Simulation summary

Sn2ZnIr2RhY3 (space group Amm2) by r²SCAN => EFG V_zz (Rh) 5.73 ×10²¹ V/m², quadrupole asymmetry parameter for rhodium 0.27, EFG V_zz (Zn) -1.60 ×10²¹ V/m², quadrupole asymmetry parameter for zinc 0.49, unsigned quadrupole coupling constant (QCC) of Zn 4.72 MHz, Zn NQR frequency ν_NQR (highest line) 1.36 MHz
Al5PdCoSr (space group Imm2) by r²SCAN => reflectivity for light of wavelength 450 nm 50 %, reflectivity for light of wavelength 550 nm 51 %, reflectivity for light of wavelength 633 nm 51 %, reflectivity for light of wavelength 650 nm 50 %
Ba8P3NBr4 (space group R-3m) by r2SCAN+rVV10 => average partial charge on barium by Bader partitioning 1.36 e, average partial charge on phosphorus by Bader partitioning -1.87 e, average partial charge on nitrogen by Bader partitioning -1.90 e, average partial charge on bromine by Bader partitioning -0.84 e
AgNiSrGe2 (space group I-4m2) by r²SCAN => unsigned quadrupole coupling constant (QCC) of Ge 33.6 MHz, Ge NQR frequency ν_NQR (highest line) 5.55 MHz